Simulation summary

| Formula | System | Functional | Remark | Result |
|---|---|---|---|---|
| O vacancy with 2 H atoms added near the interface between orthorhombic Hf0.5Zr0.5O2(100) and amorphous SiO2 | in o-Hf0.5Zr0.5O2, 5.9 Å away from interface 1 | hybrid DFT (HSE06) | one site in one model; the passivant doesn't stay bonded at the defect; not checked against measurements | binding energy (positive if bound) relative to 2 free H atoms (Fermi level at the VBM of orthorhombic Hf0.5Zr0.5O2) 9.84 eV |
| O-vacancy–2H complex near the interface of a HfO2/SiO2 bilayer on Si0.75Ge0.25(001) strained to Si | 2.8 Å inside the amorphous SiO2 layer, measured from interface 1 with the upper (001) face of Si0.75Ge0.25 | HISS | one site in one model; not checked against measurements | binding energy (positive if bound) relative to 2 free H atoms (charge 0 before and after) 7.08 eV; binding energy (positive if bound) relative to 2 free H atoms (Fermi level at the VBM of Si0.75Ge0.25) 7.08 eV; binding energy (positive if bound) relative to 2 free H atoms (Fermi level at mid-gap of Si0.75Ge0.25) 7.08 eV; binding energy (positive if bound) relative to 2 free H atoms (Fermi level at the CBM of Si0.75Ge0.25) 7.08 eV |